DFT results

Within r2SCAN+rVV10, a EuAg₁₂Cd₁₁Ga₁₂Te₃₆(1 1 0) slab (Cm) is found to have a surface energy of 0.46 J/m².
a cubic indium digermanate(1 1 0) slab was studied in r2SCAN meta-GGA, where its surface energy equals 1.31 J/m².
Within r2SCAN meta-GGA, a CaPd₅(11-21) slab (P6/mmm) is found to have a surface energy of 1.39 J/m².
a KV₃Te₃(0 1 2) slab (P-1) was studied in r2SCAN+rVV10, where its surface energy equals 0.33 J/m².
The (211) surface of antiperovskite Ca3BiN (Pm-3m) was studied in r2SCAN meta-GGA, where its surface energy equals 1.02 J/m².
Within r2SCAN+rVV10, a C₃AsN₃F₈(1 1 -1) slab (C2/c) is found to have a surface energy of 0.11 J/m².
Within r2SCAN meta-GGA, a ThTeS(0 0 1) slab (Pnma) is found to have a surface energy of 0.63 J/m².
Within r2SCAN meta-GGA, a delafossite CuCoO₂(01-12) slab (no spin) is found to have a surface energy of 1.30 J/m².
Within r2SCAN+rVV10, a LiNbSeS(0001) slab (P6₃mc) is found to have a surface energy of 0.79 J/m².
a Sr₁₅SiO₁₆(02-21) slab (R3m) was studied in r2SCAN meta-GGA, where its surface energy equals 0.57 J/m².
Within r2SCAN meta-GGA, a La₂Th₃O(3 1 -1) slab (C2/m) is found to have a surface energy of 0.97 J/m².
Within r2SCAN meta-GGA, a Sr₃Zr₂O₆(1 1 1) slab (Cmc2₁) is found to have a surface energy of 0.97 J/m².
a Na₂Cu(SO₄)₂(1 0 -1) slab (P-1) was studied in r2SCAN+U+rVV10, where its surface energy equals 0.52 J/m².
Within r2SCAN meta-GGA, the (211) surface of In2Ru2O7 (Fd-3m) (remark: may be polar) is found to have a surface energy of 1.56 J/m².
a Pt₄Zn(1 2 1) slab (I4/m) was studied in r2SCAN meta-GGA, where its surface energy equals 1.50 J/m².
Within r2SCAN meta-GGA, a Be₃Al₄O₉(0 1 1) slab (P-1) is found to have a surface energy of 1.64 J/m².
Within r2SCAN meta-GGA, a Pb₃Pt₂Sn₃O₁₆(0 0 1) slab (P2) is found to have a surface energy of 1.54 J/m².
Within r2SCAN+rVV10, a SrLuMgGa₂S₆F(10-13) slab (P312) is found to have a surface energy of 0.73 J/m².
Within r2SCAN meta-GGA, the (001) surface of Mg2TiRu2 (I4/mmm) is found to have a surface energy of 0.67 J/m².
Within r2SCAN meta-GGA, a hexagonal Laves phase HfAl₂(11-21) slab is found to have a surface energy of 1.84 J/m².
Within r2SCAN meta-GGA, a NiAs-type IrSb(21-30) slab is found to have a surface energy of 1.10 J/m².
a V₄Mo₃Tc(10-11) slab (R-3m) was studied in r2SCAN meta-GGA, where its surface energy equals 3.34 J/m².
The (100) surface of ScMoO3 (Pnma) was studied in r2SCAN meta-GGA, where its surface energy equals 1.57 J/m².
a Pb₃Hf₂O₁₀(1 0 0) slab (P2₁/c) was studied in r2SCAN meta-GGA (remark: may be polar), where its surface energy equals 0.97 J/m².